crystal & symmetry & system & functional & remark & result \\
\hline
famatinite Cu$_3$SbS$_4$ & I$\bar{4}$2m & Au-on-Sb substitution (Au$_\text{Sb}$), 1 in 4 & r²SCAN+D4 & - & substitution energy 1.13 eV \\
Co4 Pd3 & Immm & - & DFT-PBEsol & - & volume 12.4 Å³ per atom \\
Ga5 Ir1 Zr1 & P4/mmm & neutral Ir monovacancy (V$_\text{Ir}$), 28-atom cell & optB88-vdW & - & density of states within about 0.4 eV of the Fermi level 0.370 states/eV per atom \\
Al2 Hf3(100) surface & P4$_2$/mnm & 11.2 Å film & DFT-PBEsol & - & surface energy 2.15 J/m² \\
Cd1 Mg1 Se2 & Pmc2$_1$ & neutral Se monovacancy (V$_\text{Se}$) (site 1 of 2), 32-atom cell & DD-r²SCANH & - & calculated widest gap near the Fermi level 3.192 eV; calculated gap between filled and empty levels 3.192 eV \\
IrGe4 & P3121 & Ca substituting for Ir, 1 in 6 & DFT-HSE06 & - & density of states within about 0.4 eV of the Fermi level 0.237 states/eV per atom \\
Al3 In2 P5 & Cm & neutral antisite In on the P sublattice (In$_\text{P}$) (site 5 of 5), 30-atom cell & DFT-HSE06 & doubtful & calculated widest gap near the Fermi level 0.395 eV \\
V5Pt4Ni & P4/mmm & (101) surface, 10.5 Å film & BEEF-vdW & - & work function 4.63 eV \\
half-Heusler TiRhSb & - & - & DFT-PBEsol & - & formation energy -0.84 eV per atom \\
Mg1 Mn2 Rh3(110) surface & P4/mmm & 8.5 Å film & DFT-PBEsol & - & density of states within about 0.2 eV of the Fermi level 0.989 states/eV per atom; spin polarisation near the Fermi level 38.88 %; largest spin moment on one atom 3.679 μB \\
MgYRh & P-62m & - & PET-OMAD-S (machine-learned potential) & - & formation energy -0.62 eV per atom \\
Al3 Au1 Rh2 Zr3(10$\bar{1}$0) surface & P$\bar{6}$2m & 12.5 Å film & DFT-PBEsol & - & density of states within about 0.2 eV of the Fermi level 0.647 states/eV per atom \\